* amorphous Si2N2O with 1.7 NH2/nm², 3.4 OH/nm² and 3.4 NH/nm², band of the bend of OH bonded to Si (the highest in wavenumber of 3 such; 2 modes per cell), 1.2 nm² cell: r²SCAN+rVV10 (remark: not checked against measurements; one small patch, and a learned potential made the glass) infrared intensity (per cell, field normal to the surface) 180 km/mol
* V_O in a monoclinic-HfO2(001) stack between TaN(001) electrodes, 7.6 Å from the electrode's outer plane at interface 1, in the monoclinic HfO2, at a site bonded to 3 Hf, 7.5×10¹³ per cm²: HSE06 (remark: one site in one model; not checked against measurements) formation energy at the electrode's Fermi level (against O2 molecules) 6.51 eV, scavenging energy to move this site's O into the electrode (negative if favourable) (between the electrode's inner atoms) 4.45 eV, scavenging energy to move this site's O into the electrode (negative if favourable) (in a vacancy of N that the electrode already has) 4.04 eV, energy to move this site's O to the nearer interface (negative if favourable) 0.39 eV
* the reaction CH2* → CH* + H* on Hf/N-terminated HfN(100): r²SCAN+rVV10//rev-vdW-DF2 (remark: the same calculation in rev-vdW-DF2 missed its lab check; the program warned about an electronic state) activation barrier from the adsorbed reactant 1.83 eV
* hydroxylated monoclinic HfO2(-111) surface (2.3 terminal OH/nm², 2.3 bridging OH/nm²), surface Hf atom (bonded to 6 O, and to S of the adsorbate; 1.8 Å below the adsorbate-free surface's top heavy atom) beside intact adsorbed H2S, coverage 0.76 per nm²: PBEsol ΔSCF on r²SCAN+rVV10 geometries (remark: its lab check passed, but had no case like this; less sure for a transition metal in a compound) core-level Hf 4f7/2 binding-energy shift (relative to the substrate's own line) 0.10 eV
* scission of surface-bound CH3NH2 into surface-bound CH3 and NH2 on Cu(111): RPBE//rev-vdW-DF2 activation barrier from the adsorbed reactant 2.38 eV, energy of the transition state relative to the gas-phase reactant 2.18 eV
* amorphous In-Ga oxide (In:Ga = 1:1), Ga atom (bonded to 5 O; 3.87 Å from the defect) at an O vacancy holding two H (charge 0; as two H on metals; the missing O was bonded to 1 In and 2 Ga; nearest metals Ga at 1.9 Å, Ga at 2.0 Å, In at 2.2 Å, In at 3.2 Å and Ga at 3.2 Å): r2SCAN (remark: such values missed their lab check; a learned potential made the glass) quadrupole coupling C_Q of ⁷¹Ga 33.3 MHz, field-gradient asymmetry η 0.29
* amorphous SiOCN network in which 11% of the atoms are hydrogen (simulation cell Si40O40N18C10H14), one Kr atom, at one cell's bottleneck, in a ring of 7 Si, 2 N and 5 O atoms, centred 1.83 Å from the nearest atom of the undisturbed glass, closest contact Kr to O 2.57 Å, at the transition state: r²SCAN+rVV10 (remark: the glass is a bond-switching model) Bader charge of Kr 0.02 e, largest displacement of an atom of the glass 1.50 Å, strain energy of the glass 1.80 eV
* amorphous SiO2 (OH/Si = 1/6, modeled as Si36O75H6), reaction Si-O + H2 → Si-H + H-O of one molecule with one Si-O bond, at one 1.62 Å bond picked as typical, with the attacked Si bonded to 4 O, and the leaving O to 2 Si at an angle of 131° to the bond: r²SCAN+rVV10 (remark: this method missed its lab check on reaction energies; the glass is a bond-switching model) reaction energy (from the free gas and the empty glass, negative if favourable) 1.38 eV
* COH/W(110): optB88-vdW//rev-vdW-DF2 (remark: the same calculation in rev-vdW-DF2 missed its lab check) formation energy (against CH4(g), H2O(g) and H2(g)) 0.70 eV
* monoclinic zirconium oxide (space group #14), N-on-O substitution (N_O), charge 0, spin 1/2, on the O site with 3 Zr at a mean 2.09 Å, about C1 symmetry, nucleus: O with 4 Zr at 2.16 to 2.27 Å, 2.99 Å from the atom with the most spin, mean of 2 alike: PBEsol on HSE06 geometries (remark: this charge is never the stable one) isotropic ¹⁷O hyperfine coupling a -3.26 MHz, axial ¹⁷O hyperfine coupling b (A∥ = a + 2b) -2.58 MHz, quadrupole coupling eQVzz/h of ¹⁷O -0.80 MHz, net spin on the atom (in its Voronoi cell) 0.017 electrons
* the gas-phase silylation SiH2Cl2 + SiHCl3 → SiH2ClSiCl3 + HCl: PBE0-D3(BJ)//ωB97X-D3(BJ) (remark: not checked against measurements) activation enthalpy at 298 K (from separated reactants, singlet path) 230.0 kJ/mol
* one Ni atom on free-standing pristine monolayer h-BN, at 2% biaxial tension, where it lands: r²SCAN+rVV10 (remark: this method missed its lab check) distance from the sheet's mid-plane 1.76 Å